When ThIBr3 (C2/m) is calculated with hybrid DFT (HSE06), the calculated energy gap is 3.89 eV.